Crystal; Space group; Method; Minimum optical phonon frequency ω_min at the Γ point (imaginary modes negative) [cm⁻¹]
TiClI3; P63mc; HSE06+D3; 12.17